Simulation summary

Crystal, Symmetry, Functional, Result, observed
rocksalt ZnS, No. 225, r2SCAN, density 4.99 g/cm³; energy above competing phases 311 meV/atom; cohesive energy 2.88 eV/atom, "ZnS (phase not stated): cohesive energy 147 kcal/mol, or 3.19 eV per atom; ZnS (α, P63mc): density 4.087 g/cm³"
BaMg₂Pt, No. 63, r²SCAN+rVV10, density 6.00 g/cm³; energy above competing phases -19 meV/atom; cohesive energy 3.59 eV/atom; states at Fermi level 0.55 per eV per atom, -
Ni₃GaAl₂, No. 164, r2SCAN, density 7.05 g/cm³; energy above competing phases 10 meV/atom; cohesive energy 4.57 eV/atom; states at Fermi level 0.40 per eV per atom, -
UO₂Cl₂, No. 62, r2SCAN, density 5.25 g/cm³; energy above competing phases -80 meV/atom; cohesive energy 5.37 eV/atom, density 5.43 g/cm³
Cs₂TeF₆, No. 159, r²SCAN+rVV10, density 4.57 g/cm³; energy above competing phases -15 meV/atom; cohesive energy 3.75 eV/atom, -
PtBe, No. 221, r2SCAN, density 14.96 g/cm³; energy above competing phases -23 meV/atom; cohesive energy 5.50 eV/atom; states at Fermi level 0.41 per eV per atom, -
LuHfF₇, No. 105, r2SCAN, density 5.89 g/cm³; energy above competing phases 50 meV/atom; cohesive energy 6.04 eV/atom, -
Hf₂Tl₃C, No. 164, r²SCAN+rVV10, density 12.99 g/cm³; cohesive energy 5.08 eV/atom; states at Fermi level 0.287 per eV per atom, -
BaOsSi, No. 129, PBE, density 6.81 g/cm³; cohesive energy 5.33 eV/atom; states at Fermi level 0.56 per eV per atom, -
KSb(PO₄)₂, No. 148, r2SCAN, density 3.47 g/cm³; energy above competing phases -22 meV/atom; cohesive energy 4.92 eV/atom, -
YOBr, P4/nmm, r2SCAN, density 4.85 g/cm³; energy above competing phases -91 meV/atom; cohesive energy 6.00 eV/atom, -
calcite-type InBO₃, -, r²SCAN+rVV10, density 5.54 g/cm³; energy above competing phases -93 meV/atom; cohesive energy 5.84 eV/atom, -
PbZrF₆, No. 12, r2SCAN, density 6.18 g/cm³; cohesive energy 5.25 eV/atom, PbZrF6 (Cmme): density 5.9 g/cm³
CaTi(BO₃)₂, No. 148, r2SCAN, density 3.27 g/cm³; energy above competing phases 7 meV/atom; cohesive energy 6.66 eV/atom, -
LaNiBC, No. 129, r2SCAN, density 6.60 g/cm³; energy above competing phases 58 meV/atom; cohesive energy 5.98 eV/atom; states at Fermi level 0.23 per eV per atom, -
V2Mo2O11, Imm2, r²SCAN+rVV10, density 4.24 g/cm³; energy above competing phases 34 meV/atom; cohesive energy 5.80 eV/atom, -